DFT results

crystal  symmetry  case  theory  electron affinity [eV]
ordered Mg$_{0.25}$Cd$_{0.5}$Hg$_{0.25}$Te(11$\bar{2}$0)  R3m, rhombohedral  11.5 Å thick layer  HISS  3.8